Simulation summary

compound	space group	theory	remark	volume [Å³ per atom]
BaAl3GaO7	P63	DFT-r2SCAN	-	11.9
BaCa	P4/nmm	PET-OMat-S (machine-learned potential)	doubtful: it relaxed to a cell whose proportions differ from the given one's by over 8%	53.0